Relaxed structures from a DFT study of an adlayer of NO on Rh(100)

They can include metastable forms and reference structures, such as a clean host or a free molecule. Learned potentials proposed many of the starting structures, and made any amorphous part.

A slab (NORh80), relaxed in rev-vdW-DF2 with the first 48 atoms held:
82
Lattice="10.7803 0 0 0 10.7803 0 0 0 25" pbc="T T F"
Rh 0 0 6
Rh 2.695 0 6
Rh 5.39 0 6
Rh 8.085 0 6
Rh 0 2.695 6
Rh 2.695 2.695 6
Rh 5.39 2.695 6
Rh 8.085 2.695 6
Rh 0 5.39 6
Rh 2.695 5.39 6
Rh 5.39 5.39 6
Rh 8.085 5.39 6
Rh 0 8.085 6
Rh 2.695 8.085 6
Rh 5.39 8.085 6
Rh 8.085 8.085 6
Rh 1.347 1.347 7.906
Rh 4.043 1.347 7.906
Rh 6.738 1.347 7.906
Rh 9.433 1.347 7.906
Rh 1.347 4.043 7.906
Rh 4.043 4.043 7.906
Rh 6.738 4.043 7.906
Rh 9.433 4.043 7.906
Rh 1.347 6.738 7.906
Rh 4.043 6.738 7.906
Rh 6.738 6.738 7.906
Rh 9.433 6.738 7.906
Rh 1.347 9.433 7.906
Rh 4.043 9.433 7.906
Rh 6.738 9.433 7.906
Rh 9.433 9.433 7.906
Rh 0 0 9.811
Rh 2.695 0 9.811
Rh 5.39 0 9.811
Rh 8.085 0 9.811
Rh 0 2.695 9.811
Rh 2.695 2.695 9.811
Rh 5.39 2.695 9.811
Rh 8.085 2.695 9.811
Rh 0 5.39 9.811
Rh 2.695 5.39 9.811
Rh 5.39 5.39 9.811
Rh 8.085 5.39 9.811
Rh 0 8.085 9.811
Rh 2.695 8.085 9.811
Rh 5.39 8.085 9.811
Rh 8.085 8.085 9.811
Rh 4.043 1.345 11.733
Rh 1.352 1.353 11.729
Rh 6.734 1.354 11.729
Rh 9.433 1.351 11.73
Rh 1.348 4.034 11.729
Rh 6.737 4.034 11.729
Rh 9.433 4.039 11.734
Rh 4.043 4.051 11.736
Rh 1.361 6.723 11.744
Rh 6.724 6.723 11.744
Rh 9.433 6.737 11.729
Rh 4.042 6.752 11.73
Rh 1.344 9.435 11.722
Rh 4.043 9.444 11.725
Rh 6.741 9.435 11.722
Rh 9.433 9.433 11.723
Rh 2.691 8.111 13.548
Rh 5.395 8.111 13.548
Rh 0.002 0 13.551
Rh 8.083 0.001 13.551
Rh 0.002 2.689 13.553
Rh 8.083 2.689 13.552
Rh 2.647 5.442 13.611
Rh 5.437 5.443 13.611
Rh 8.095 5.392 13.55
Rh 10.77 5.392 13.55
Rh 0 8.091 13.551
Rh 8.085 8.09 13.551
Rh 2.689 10.777 13.551
Rh 5.396 10.777 13.551
Rh 2.664 2.702 13.686
Rh 5.422 2.703 13.686
N 4.043 3.376 14.876
O 4.042 4.68 15.085

A slab (NORh80), relaxed in rev-vdW-DF2 with the first 48 atoms held:
82
Lattice="10.7803 0 0 0 10.7803 0 0 0 25" pbc="T T F"
Rh 0 0 6
Rh 2.695 0 6
Rh 5.39 0 6
Rh 8.085 0 6
Rh 0 2.695 6
Rh 2.695 2.695 6
Rh 5.39 2.695 6
Rh 8.085 2.695 6
Rh 0 5.39 6
Rh 2.695 5.39 6
Rh 5.39 5.39 6
Rh 8.085 5.39 6
Rh 0 8.085 6
Rh 2.695 8.085 6
Rh 5.39 8.085 6
Rh 8.085 8.085 6
Rh 1.347 1.347 7.906
Rh 4.043 1.347 7.906
Rh 6.738 1.347 7.906
Rh 9.433 1.347 7.906
Rh 1.347 4.043 7.906
Rh 4.043 4.043 7.906
Rh 6.738 4.043 7.906
Rh 9.433 4.043 7.906
Rh 1.347 6.738 7.906
Rh 4.043 6.738 7.906
Rh 6.738 6.738 7.906
Rh 9.433 6.738 7.906
Rh 1.347 9.433 7.906
Rh 4.043 9.433 7.906
Rh 6.738 9.433 7.906
Rh 9.433 9.433 7.906
Rh 0 0 9.811
Rh 2.695 0 9.811
Rh 5.39 0 9.811
Rh 8.085 0 9.811
Rh 0 2.695 9.811
Rh 2.695 2.695 9.811
Rh 5.39 2.695 9.811
Rh 8.085 2.695 9.811
Rh 0 5.39 9.811
Rh 2.695 5.39 9.811
Rh 5.39 5.39 9.811
Rh 8.085 5.39 9.811
Rh 0 8.085 9.811
Rh 2.695 8.085 9.811
Rh 5.39 8.085 9.811
Rh 8.085 8.085 9.811
Rh 1.348 1.347 11.695
Rh 4.05 1.347 11.725
Rh 6.738 1.347 11.738
Rh 9.425 1.347 11.725
Rh 1.348 4.05 11.725
Rh 4.038 4.038 11.736
Rh 6.738 4.041 11.735
Rh 9.438 4.038 11.736
Rh 1.348 6.737 11.738
Rh 4.041 6.737 11.735
Rh 6.738 6.737 11.728
Rh 9.435 6.737 11.735
Rh 1.348 9.425 11.725
Rh 4.038 9.437 11.736
Rh 6.738 9.434 11.735
Rh 9.438 9.437 11.736
Rh 0.013 0.012 13.602
Rh 2.683 0.012 13.603
Rh 5.388 -0.001 13.554
Rh 8.087 -0.001 13.554
Rh 0.012 2.682 13.602
Rh 2.682 2.682 13.603
Rh 5.388 2.695 13.554
Rh 8.087 2.695 13.554
Rh 0 5.388 13.554
Rh 2.696 5.388 13.554
Rh 5.388 5.388 13.554
Rh 8.087 5.388 13.554
Rh 0 8.087 13.554
Rh 2.696 8.087 13.554
Rh 5.388 8.087 13.554
Rh 8.087 8.087 13.554
N 1.348 1.349 14.705
O 1.348 1.349 15.928

A slab (N4O4Rh80), relaxed in rev-vdW-DF2 with the first 48 atoms held:
88
Lattice="10.7803 0 0 0 10.7803 0 0 0 25" pbc="T T F"
Rh 0 0 6
Rh 2.695 0 6
Rh 5.39 0 6
Rh 8.085 0 6
Rh 0 2.695 6
Rh 2.695 2.695 6
Rh 5.39 2.695 6
Rh 8.085 2.695 6
Rh 0 5.39 6
Rh 2.695 5.39 6
Rh 5.39 5.39 6
Rh 8.085 5.39 6
Rh 0 8.085 6
Rh 2.695 8.085 6
Rh 5.39 8.085 6
Rh 8.085 8.085 6
Rh 1.347 1.347 7.906
Rh 4.043 1.347 7.906
Rh 6.738 1.347 7.906
Rh 9.433 1.347 7.906
Rh 1.347 4.043 7.906
Rh 4.043 4.043 7.906
Rh 6.738 4.043 7.906
Rh 9.433 4.043 7.906
Rh 1.347 6.738 7.906
Rh 4.043 6.738 7.906
Rh 6.738 6.738 7.906
Rh 9.433 6.738 7.906
Rh 1.347 9.433 7.906
Rh 4.043 9.433 7.906
Rh 6.738 9.433 7.906
Rh 9.433 9.433 7.906
Rh 0 0 9.811
Rh 2.695 0 9.811
Rh 5.39 0 9.811
Rh 8.085 0 9.811
Rh 0 2.695 9.811
Rh 2.695 2.695 9.811
Rh 5.39 2.695 9.811
Rh 8.085 2.695 9.811
Rh 0 5.39 9.811
Rh 2.695 5.39 9.811
Rh 5.39 5.39 9.811
Rh 8.085 5.39 9.811
Rh 0 8.085 9.811
Rh 2.695 8.085 9.811
Rh 5.39 8.085 9.811
Rh 8.085 8.085 9.811
Rh 1.348 1.343 11.732
Rh 6.738 1.343 11.732
Rh 4.043 1.352 11.724
Rh 9.433 1.351 11.724
Rh 1.348 4.048 11.733
Rh 4.043 4.038 11.725
Rh 6.738 4.048 11.733
Rh 9.433 4.038 11.725
Rh 1.348 6.733 11.732
Rh 4.043 6.742 11.724
Rh 6.738 6.733 11.732
Rh 9.433 6.742 11.724
Rh 1.348 9.438 11.733
Rh 4.043 9.428 11.725
Rh 6.738 9.438 11.733
Rh 9.433 9.428 11.725
Rh 0.013 2.694 13.541
Rh 2.682 2.695 13.54
Rh 5.403 2.695 13.541
Rh 8.072 2.694 13.541
Rh 0.013 8.084 13.541
Rh 2.682 8.085 13.54
Rh 5.403 8.085 13.541
Rh 8.072 8.084 13.541
Rh 0.012 -0.001 13.659
Rh 2.682 0 13.659
Rh 5.402 0 13.659
Rh 8.073 -0.001 13.659
Rh 0.012 5.39 13.659
Rh 2.682 5.39 13.659
Rh 5.402 5.39 13.659
Rh 8.073 5.39 13.659
N 4.042 5.383 15.047
N 9.433 5.384 15.048
N 4.042 10.773 15.048
N 9.433 10.773 15.048
O 4.042 5.377 16.236
O 9.434 5.376 16.237
O 4.042 10.766 16.237
O 9.433 10.767 16.237

A slab (N4O4Rh80), relaxed in rev-vdW-DF2 with the first 48 atoms held:
88
Lattice="10.7803 0 0 0 10.7803 0 0 0 25" pbc="T T F"
Rh 0 0 6
Rh 2.695 0 6
Rh 5.39 0 6
Rh 8.085 0 6
Rh 0 2.695 6
Rh 2.695 2.695 6
Rh 5.39 2.695 6
Rh 8.085 2.695 6
Rh 0 5.39 6
Rh 2.695 5.39 6
Rh 5.39 5.39 6
Rh 8.085 5.39 6
Rh 0 8.085 6
Rh 2.695 8.085 6
Rh 5.39 8.085 6
Rh 8.085 8.085 6
Rh 1.347 1.347 7.906
Rh 4.043 1.347 7.906
Rh 6.738 1.347 7.906
Rh 9.433 1.347 7.906
Rh 1.347 4.043 7.906
Rh 4.043 4.043 7.906
Rh 6.738 4.043 7.906
Rh 9.433 4.043 7.906
Rh 1.347 6.738 7.906
Rh 4.043 6.738 7.906
Rh 6.738 6.738 7.906
Rh 9.433 6.738 7.906
Rh 1.347 9.433 7.906
Rh 4.043 9.433 7.906
Rh 6.738 9.433 7.906
Rh 9.433 9.433 7.906
Rh 0 0 9.811
Rh 2.695 0 9.811
Rh 5.39 0 9.811
Rh 8.085 0 9.811
Rh 0 2.695 9.811
Rh 2.695 2.695 9.811
Rh 5.39 2.695 9.811
Rh 8.085 2.695 9.811
Rh 0 5.39 9.811
Rh 2.695 5.39 9.811
Rh 5.39 5.39 9.811
Rh 8.085 5.39 9.811
Rh 0 8.085 9.811
Rh 2.695 8.085 9.811
Rh 5.39 8.085 9.811
Rh 8.085 8.085 9.811
Rh 4.025 1.344 11.75
Rh 6.737 1.339 11.721
Rh 9.45 1.332 11.735
Rh 1.353 1.371 11.729
Rh 4.055 4.041 11.729
Rh 6.743 4.044 11.712
Rh 9.427 4.043 11.714
Rh 1.34 4.054 11.729
Rh 1.356 6.734 11.729
Rh 4.034 6.742 11.734
Rh 6.732 6.735 11.721
Rh 9.437 6.747 11.721
Rh 1.349 9.44 11.726
Rh 4.043 9.42 11.725
Rh 6.737 9.434 11.722
Rh 9.43 9.419 11.72
Rh 10.751 2.712 13.544
Rh 5.403 5.393 13.535
Rh 8.104 5.389 13.531
Rh 10.752 5.395 13.539
Rh 5.386 10.775 13.533
Rh 8.093 10.777 13.533
Rh 2.738 0.04 13.593
Rh 10.739 0.049 13.595
Rh 2.695 2.696 13.671
Rh 5.41 2.687 13.653
Rh 8.11 2.695 13.667
Rh 2.699 5.407 13.658
Rh 2.722 8.112 13.672
Rh 5.376 8.08 13.658
Rh 8.102 8.077 13.658
Rh 10.75 8.096 13.672
N 1.336 8.779 14.872
N 6.756 2.698 15.049
N 6.739 8.053 15.041
N 2.718 4.057 15.05
O 1.33 10.08 15.088
O 6.744 2.711 16.238
O 2.742 4.061 16.239
O 6.74 8.021 16.23

A slab (N4O4Rh80), relaxed in rev-vdW-DF2 with the first 48 atoms held:
88
Lattice="10.7803 0 0 0 10.7803 0 0 0 25" pbc="T T F"
Rh 0 0 6
Rh 2.695 0 6
Rh 5.39 0 6
Rh 8.085 0 6
Rh 0 2.695 6
Rh 2.695 2.695 6
Rh 5.39 2.695 6
Rh 8.085 2.695 6
Rh 0 5.39 6
Rh 2.695 5.39 6
Rh 5.39 5.39 6
Rh 8.085 5.39 6
Rh 0 8.085 6
Rh 2.695 8.085 6
Rh 5.39 8.085 6
Rh 8.085 8.085 6
Rh 1.347 1.347 7.906
Rh 4.043 1.347 7.906
Rh 6.738 1.347 7.906
Rh 9.433 1.347 7.906
Rh 1.347 4.043 7.906
Rh 4.043 4.043 7.906
Rh 6.738 4.043 7.906
Rh 9.433 4.043 7.906
Rh 1.347 6.738 7.906
Rh 4.043 6.738 7.906
Rh 6.738 6.738 7.906
Rh 9.433 6.738 7.906
Rh 1.347 9.433 7.906
Rh 4.043 9.433 7.906
Rh 6.738 9.433 7.906
Rh 9.433 9.433 7.906
Rh 0 0 9.811
Rh 2.695 0 9.811
Rh 5.39 0 9.811
Rh 8.085 0 9.811
Rh 0 2.695 9.811
Rh 2.695 2.695 9.811
Rh 5.39 2.695 9.811
Rh 8.085 2.695 9.811
Rh 0 5.39 9.811
Rh 2.695 5.39 9.811
Rh 5.39 5.39 9.811
Rh 8.085 5.39 9.811
Rh 0 8.085 9.811
Rh 2.695 8.085 9.811
Rh 5.39 8.085 9.811
Rh 8.085 8.085 9.811
Rh 1.347 1.341 11.731
Rh 4.042 1.347 11.725
Rh 9.433 1.347 11.725
Rh 6.738 1.354 11.731
Rh 1.347 4.049 11.731
Rh 4.043 4.042 11.725
Rh 6.738 4.036 11.731
Rh 9.432 4.043 11.725
Rh 1.347 6.731 11.731
Rh 4.042 6.737 11.725
Rh 6.738 6.744 11.731
Rh 9.433 6.737 11.725
Rh 1.347 9.439 11.731
Rh 4.043 9.432 11.725
Rh 6.738 9.426 11.731
Rh 9.432 9.433 11.725
Rh 2.716 -0.001 13.541
Rh 10.76 -0.001 13.541
Rh 5.37 2.694 13.541
Rh 8.106 2.694 13.541
Rh 2.716 5.389 13.541
Rh 10.76 5.389 13.541
Rh 5.37 8.084 13.541
Rh 8.106 8.084 13.541
Rh 5.375 -0.001 13.663
Rh 8.1 -0.001 13.663
Rh 2.71 2.695 13.663
Rh 10.765 2.694 13.663
Rh 5.375 5.389 13.663
Rh 8.1 5.389 13.663
Rh 2.71 8.085 13.663
Rh 10.765 8.084 13.663
N 1.347 2.692 15.042
N 6.738 5.387 15.041
N 1.347 8.081 15.041
N 6.738 10.776 15.041
O 1.348 2.689 16.231
O 6.738 5.384 16.231
O 1.348 8.077 16.23
O 6.738 10.775 16.23

A slab (N4O4Rh80), relaxed in rev-vdW-DF2 with the first 48 atoms held:
88
Lattice="10.7803 0 0 0 10.7803 0 0 0 25" pbc="T T F"
Rh 0 0 6
Rh 2.695 0 6
Rh 5.39 0 6
Rh 8.085 0 6
Rh 0 2.695 6
Rh 2.695 2.695 6
Rh 5.39 2.695 6
Rh 8.085 2.695 6
Rh 0 5.39 6
Rh 2.695 5.39 6
Rh 5.39 5.39 6
Rh 8.085 5.39 6
Rh 0 8.085 6
Rh 2.695 8.085 6
Rh 5.39 8.085 6
Rh 8.085 8.085 6
Rh 1.347 1.347 7.906
Rh 4.043 1.347 7.906
Rh 6.738 1.347 7.906
Rh 9.433 1.347 7.906
Rh 1.347 4.043 7.906
Rh 4.043 4.043 7.906
Rh 6.738 4.043 7.906
Rh 9.433 4.043 7.906
Rh 1.347 6.738 7.906
Rh 4.043 6.738 7.906
Rh 6.738 6.738 7.906
Rh 9.433 6.738 7.906
Rh 1.347 9.433 7.906
Rh 4.043 9.433 7.906
Rh 6.738 9.433 7.906
Rh 9.433 9.433 7.906
Rh 0 0 9.811
Rh 2.695 0 9.811
Rh 5.39 0 9.811
Rh 8.085 0 9.811
Rh 0 2.695 9.811
Rh 2.695 2.695 9.811
Rh 5.39 2.695 9.811
Rh 8.085 2.695 9.811
Rh 0 5.39 9.811
Rh 2.695 5.39 9.811
Rh 5.39 5.39 9.811
Rh 8.085 5.39 9.811
Rh 0 8.085 9.811
Rh 2.695 8.085 9.811
Rh 5.39 8.085 9.811
Rh 8.085 8.085 9.811
Rh 1.336 1.35 11.742
Rh 9.439 1.338 11.739
Rh 4.04 1.352 11.723
Rh 6.742 1.358 11.728
Rh 1.339 4.038 11.74
Rh 4.045 4.041 11.729
Rh 6.74 4.037 11.729
Rh 9.437 4.05 11.737
Rh 1.343 6.743 11.731
Rh 4.034 6.736 11.721
Rh 6.744 6.731 11.718
Rh 9.441 6.749 11.727
Rh 1.35 9.429 11.734
Rh 4.047 9.431 11.718
Rh 6.73 9.435 11.716
Rh 9.432 9.425 11.731
Rh 2.725 0.007 13.542
Rh 2.697 5.376 13.536
Rh 8.077 5.403 13.533
Rh 2.71 8.094 13.534
Rh 8.07 8.094 13.527
Rh 5.389 10.779 13.542
Rh 8.049 10.762 13.537
Rh 2.703 2.695 13.552
Rh 5.387 2.692 13.555
Rh 0.007 5.417 13.647
Rh 0.007 10.755 13.647
Rh 0.018 2.699 13.666
Rh 8.063 2.695 13.677
Rh 5.388 5.372 13.663
Rh 5.392 8.105 13.664
Rh 0.002 8.088 13.86
N 9.432 2.702 15.048
N 5.392 6.739 15.039
N 10.763 6.601 15.157
N 10.764 9.573 15.158
O 9.435 2.709 16.237
O 5.393 6.74 16.229
O 10.744 6.494 16.338
O 10.746 9.679 16.339

A slab (N6O6Rh80), relaxed in rev-vdW-DF2 with the first 48 atoms held:
92
Lattice="10.7803 0 0 0 10.7803 0 0 0 25" pbc="T T F"
Rh 0 0 6
Rh 2.695 0 6
Rh 5.39 0 6
Rh 8.085 0 6
Rh 0 2.695 6
Rh 2.695 2.695 6
Rh 5.39 2.695 6
Rh 8.085 2.695 6
Rh 0 5.39 6
Rh 2.695 5.39 6
Rh 5.39 5.39 6
Rh 8.085 5.39 6
Rh 0 8.085 6
Rh 2.695 8.085 6
Rh 5.39 8.085 6
Rh 8.085 8.085 6
Rh 1.347 1.347 7.906
Rh 4.043 1.347 7.906
Rh 6.738 1.347 7.906
Rh 9.433 1.347 7.906
Rh 1.347 4.043 7.906
Rh 4.043 4.043 7.906
Rh 6.738 4.043 7.906
Rh 9.433 4.043 7.906
Rh 1.347 6.738 7.906
Rh 4.043 6.738 7.906
Rh 6.738 6.738 7.906
Rh 9.433 6.738 7.906
Rh 1.347 9.433 7.906
Rh 4.043 9.433 7.906
Rh 6.738 9.433 7.906
Rh 9.433 9.433 7.906
Rh 0 0 9.811
Rh 2.695 0 9.811
Rh 5.39 0 9.811
Rh 8.085 0 9.811
Rh 0 2.695 9.811
Rh 2.695 2.695 9.811
Rh 5.39 2.695 9.811
Rh 8.085 2.695 9.811
Rh 0 5.39 9.811
Rh 2.695 5.39 9.811
Rh 5.39 5.39 9.811
Rh 8.085 5.39 9.811
Rh 0 8.085 9.811
Rh 2.695 8.085 9.811
Rh 5.39 8.085 9.811
Rh 8.085 8.085 9.811
Rh 9.425 1.34 11.718
Rh 1.348 1.365 11.737
Rh 4.042 1.357 11.738
Rh 6.746 1.352 11.716
Rh 1.348 4.025 11.736
Rh 4.042 4.033 11.738
Rh 6.746 4.038 11.716
Rh 9.425 4.049 11.718
Rh 1.357 6.723 11.73
Rh 4.031 6.741 11.739
Rh 6.729 6.731 11.71
Rh 9.439 6.752 11.718
Rh 1.357 9.447 11.73
Rh 4.03 9.429 11.738
Rh 6.729 9.439 11.71
Rh 9.439 9.418 11.718
Rh 5.408 5.396 13.53
Rh 8.091 5.406 13.521
Rh 10.751 5.397 13.526
Rh 5.408 10.773 13.53
Rh 8.091 10.763 13.521
Rh 10.75 10.773 13.526
Rh 2.702 0.022 13.649
Rh 5.437 2.695 13.631
Rh 10.732 2.695 13.629
Rh 2.702 5.369 13.65
Rh 5.386 8.085 13.646
Rh 8.098 8.085 13.647
Rh 2.706 8.085 13.657
Rh 10.767 8.085 13.659
Rh 2.698 2.695 13.824
Rh 8.085 2.694 13.861
N 1.345 8.086 15.047
N 6.74 8.081 15.04
N 2.669 1.216 15.146
N 2.673 4.174 15.146
N 6.597 2.697 15.157
N 9.572 2.692 15.157
O 1.344 8.086 16.235
O 6.74 8.078 16.228
O 2.64 1.128 16.328
O 6.482 2.699 16.338
O 9.688 2.689 16.337
O 2.648 4.261 16.328

A slab (N6O6Rh80), relaxed in rev-vdW-DF2 with the first 48 atoms held:
92
Lattice="10.7803 0 0 0 10.7803 0 0 0 25" pbc="T T F"
Rh 0 0 6
Rh 2.695 0 6
Rh 5.39 0 6
Rh 8.085 0 6
Rh 0 2.695 6
Rh 2.695 2.695 6
Rh 5.39 2.695 6
Rh 8.085 2.695 6
Rh 0 5.39 6
Rh 2.695 5.39 6
Rh 5.39 5.39 6
Rh 8.085 5.39 6
Rh 0 8.085 6
Rh 2.695 8.085 6
Rh 5.39 8.085 6
Rh 8.085 8.085 6
Rh 1.347 1.347 7.906
Rh 4.043 1.347 7.906
Rh 6.738 1.347 7.906
Rh 9.433 1.347 7.906
Rh 1.347 4.043 7.906
Rh 4.043 4.043 7.906
Rh 6.738 4.043 7.906
Rh 9.433 4.043 7.906
Rh 1.347 6.738 7.906
Rh 4.043 6.738 7.906
Rh 6.738 6.738 7.906
Rh 9.433 6.738 7.906
Rh 1.347 9.433 7.906
Rh 4.043 9.433 7.906
Rh 6.738 9.433 7.906
Rh 9.433 9.433 7.906
Rh 0 0 9.811
Rh 2.695 0 9.811
Rh 5.39 0 9.811
Rh 8.085 0 9.811
Rh 0 2.695 9.811
Rh 2.695 2.695 9.811
Rh 5.39 2.695 9.811
Rh 8.085 2.695 9.811
Rh 0 5.39 9.811
Rh 2.695 5.39 9.811
Rh 5.39 5.39 9.811
Rh 8.085 5.39 9.811
Rh 0 8.085 9.811
Rh 2.695 8.085 9.811
Rh 5.39 8.085 9.811
Rh 8.085 8.085 9.811
Rh 1.33 1.343 11.721
Rh 4.061 1.335 11.724
Rh 6.754 1.347 11.737
Rh 9.411 1.344 11.732
Rh 1.356 4.029 11.703
Rh 4.037 4.035 11.706
Rh 6.735 4.053 11.72
Rh 9.434 4.059 11.717
Rh 1.352 6.736 11.712
Rh 6.739 6.731 11.723
Rh 9.437 6.737 11.724
Rh 4.035 6.751 11.71
Rh 4.039 9.441 11.74
Rh 6.749 9.427 11.746
Rh 9.423 9.422 11.744
Rh 1.347 9.456 11.734
Rh 0.005 2.725 13.52
Rh 5.381 2.724 13.524
Rh 0.038 5.367 13.525
Rh 2.705 5.363 13.53
Rh 5.348 5.391 13.524
Rh 5.362 8.058 13.541
Rh 2.699 0.018 13.646
Rh 10.754 0.024 13.645
Rh 8.085 2.744 13.628
Rh 8.08 8.041 13.631
Rh 0.025 8.065 13.64
Rh 5.408 10.773 13.649
Rh 2.695 2.719 13.664
Rh 2.72 8.074 13.659
Rh 8.08 0.003 13.823
Rh 8.086 5.393 13.858
N 2.693 1.365 15.046
N 1.366 8.075 15.043
N 6.603 0.016 15.145
N 9.558 0.04 15.14
N 8.065 3.905 15.154
N 8.117 6.876 15.158
O 2.685 1.353 16.234
O 1.335 8.098 16.231
O 6.515 0.041 16.327
O 9.658 0.049 16.321
O 8.056 3.785 16.334
O 8.138 6.99 16.338

A slab (N6O6Rh80), relaxed in rev-vdW-DF2 with the first 48 atoms held:
92
Lattice="10.7803 0 0 0 10.7803 0 0 0 25" pbc="T T F"
Rh 0 0 6
Rh 2.695 0 6
Rh 5.39 0 6
Rh 8.085 0 6
Rh 0 2.695 6
Rh 2.695 2.695 6
Rh 5.39 2.695 6
Rh 8.085 2.695 6
Rh 0 5.39 6
Rh 2.695 5.39 6
Rh 5.39 5.39 6
Rh 8.085 5.39 6
Rh 0 8.085 6
Rh 2.695 8.085 6
Rh 5.39 8.085 6
Rh 8.085 8.085 6
Rh 1.347 1.347 7.906
Rh 4.043 1.347 7.906
Rh 6.738 1.347 7.906
Rh 9.433 1.347 7.906
Rh 1.347 4.043 7.906
Rh 4.043 4.043 7.906
Rh 6.738 4.043 7.906
Rh 9.433 4.043 7.906
Rh 1.347 6.738 7.906
Rh 4.043 6.738 7.906
Rh 6.738 6.738 7.906
Rh 9.433 6.738 7.906
Rh 1.347 9.433 7.906
Rh 4.043 9.433 7.906
Rh 6.738 9.433 7.906
Rh 9.433 9.433 7.906
Rh 0 0 9.811
Rh 2.695 0 9.811
Rh 5.39 0 9.811
Rh 8.085 0 9.811
Rh 0 2.695 9.811
Rh 2.695 2.695 9.811
Rh 5.39 2.695 9.811
Rh 8.085 2.695 9.811
Rh 0 5.39 9.811
Rh 2.695 5.39 9.811
Rh 5.39 5.39 9.811
Rh 8.085 5.39 9.811
Rh 0 8.085 9.811
Rh 2.695 8.085 9.811
Rh 5.39 8.085 9.811
Rh 8.085 8.085 9.811
Rh 1.34 1.343 11.729
Rh 6.751 1.339 11.723
Rh 4.043 1.356 11.725
Rh 9.427 1.355 11.722
Rh 1.351 4.03 11.719
Rh 4.039 4.03 11.718
Rh 6.741 4.056 11.719
Rh 9.429 4.055 11.717
Rh 1.36 6.746 11.722
Rh 4.036 6.73 11.722
Rh 6.731 6.742 11.729
Rh 9.433 6.73 11.725
Rh 1.351 9.443 11.739
Rh 4.038 9.449 11.731
Rh 6.741 9.422 11.739
Rh 9.428 9.417 11.73
Rh 5.415 0.022 13.54
Rh 5.405 2.69 13.519
Rh 10.771 2.714 13.525
Rh 0.016 5.395 13.519
Rh 5.382 5.372 13.524
Rh 0.025 8.063 13.539
Rh 2.695 0.024 13.636
Rh 8.076 2.719 13.638
Rh 2.687 5.367 13.638
Rh 8.084 8.063 13.636
Rh 8.065 0.005 13.657
Rh 2.675 8.082 13.657
Rh 5.371 8.09 13.653
Rh 10.762 10.776 13.652
Rh 2.693 2.692 13.849
Rh 8.083 5.394 13.848
N 9.417 0.002 15.049
N 4.026 8.081 15.049
N 2.687 1.209 15.149
N 8.114 3.906 15.145
N 2.736 4.181 15.145
N 8.082 6.878 15.149
O 9.423 0.011 16.237
O 4.032 8.069 16.237
O 2.691 1.108 16.33
O 8.137 3.8 16.326
O 2.771 4.287 16.325
O 8.086 6.978 16.33

A slab (N6O6Rh80), relaxed in rev-vdW-DF2 with the first 48 atoms held:
92
Lattice="10.7803 0 0 0 10.7803 0 0 0 25" pbc="T T F"
Rh 0 0 6
Rh 2.695 0 6
Rh 5.39 0 6
Rh 8.085 0 6
Rh 0 2.695 6
Rh 2.695 2.695 6
Rh 5.39 2.695 6
Rh 8.085 2.695 6
Rh 0 5.39 6
Rh 2.695 5.39 6
Rh 5.39 5.39 6
Rh 8.085 5.39 6
Rh 0 8.085 6
Rh 2.695 8.085 6
Rh 5.39 8.085 6
Rh 8.085 8.085 6
Rh 1.347 1.347 7.906
Rh 4.043 1.347 7.906
Rh 6.738 1.347 7.906
Rh 9.433 1.347 7.906
Rh 1.347 4.043 7.906
Rh 4.043 4.043 7.906
Rh 6.738 4.043 7.906
Rh 9.433 4.043 7.906
Rh 1.347 6.738 7.906
Rh 4.043 6.738 7.906
Rh 6.738 6.738 7.906
Rh 9.433 6.738 7.906
Rh 1.347 9.433 7.906
Rh 4.043 9.433 7.906
Rh 6.738 9.433 7.906
Rh 9.433 9.433 7.906
Rh 0 0 9.811
Rh 2.695 0 9.811
Rh 5.39 0 9.811
Rh 8.085 0 9.811
Rh 0 2.695 9.811
Rh 2.695 2.695 9.811
Rh 5.39 2.695 9.811
Rh 8.085 2.695 9.811
Rh 0 5.39 9.811
Rh 2.695 5.39 9.811
Rh 5.39 5.39 9.811
Rh 8.085 5.39 9.811
Rh 0 8.085 9.811
Rh 2.695 8.085 9.811
Rh 5.39 8.085 9.811
Rh 8.085 8.085 9.811
Rh 4.045 1.346 11.734
Rh 6.745 1.343 11.726
Rh 9.421 1.339 11.723
Rh 1.347 1.352 11.73
Rh 1.35 4.024 11.72
Rh 4.042 4.029 11.724
Rh 6.74 4.047 11.704
Rh 9.428 4.053 11.701
Rh 1.361 6.731 11.722
Rh 4.027 6.745 11.725
Rh 6.723 6.74 11.711
Rh 9.453 6.748 11.713
Rh 4.038 9.442 11.746
Rh 6.751 9.426 11.741
Rh 9.423 9.421 11.739
Rh 1.348 9.455 11.739
Rh 5.426 2.722 13.531
Rh 8.085 2.741 13.531
Rh 10.743 2.722 13.524
Rh 5.392 5.387 13.522
Rh 10.774 5.364 13.52
Rh 5.367 8.06 13.542
Rh 2.699 0.025 13.64
Rh 10.751 0.022 13.638
Rh 2.704 5.366 13.638
Rh 8.081 8.046 13.633
Rh 0.021 8.064 13.649
Rh 5.411 10.774 13.642
Rh 8.086 5.367 13.662
Rh 2.719 8.081 13.662
Rh 8.08 0.016 13.834
Rh 2.695 2.694 13.847
N 8.097 6.712 15.049
N 1.366 8.058 15.047
N 9.562 0.025 15.141
N 2.679 4.181 15.146
N 6.598 10.778 15.146
N 2.685 1.21 15.152
O 8.108 6.73 16.237
O 1.338 8.065 16.235
O 9.671 0.007 16.322
O 2.673 1.111 16.333
O 2.661 4.288 16.327
O 6.503 10.771 16.328
